Simulation summary

r2SCAN gives Y2Zn16In (R3m) a ratio of absorption cross-section to particle volume for a small sphere suspended in water at wavelengths of 400 to 700 nm of 7.8 μm²/μm³ and a ratio of absorption cross-section to particle volume for a small sphere suspended in water at wavelengths of 700 to 1350 nm of 3.7 μm²/μm³.
r2SCAN+rVV10 gives Hg2InBr (Cmcm) an average QTAIM charge of Hg of -0.03 e, an average QTAIM charge of In of 0.73 e and an average QTAIM charge of Br of -0.67 e.
r2SCAN+rVV10 gives BaZnSe2 (Pnma) a minimum zinc–selenium bond distance d_min of 2.35 Å and a minimum barium–selenium bond distance d_min of 3.21 Å.
r2SCAN shifted to the HSE06 gap gives SrAgSF (P4/nmm) a long-wavelength index of refraction of 2.20, an electronic part of the relative permittivity (ε_el) of 4.83, a real part of the complex refractive index at 589 nm of 2.34, a long-wavelength birefringence of 0.006, an optical birefringence at 589 nm of 0.050 and an energy at which direct absorption first reaches 1 per micrometre of 2.35 eV.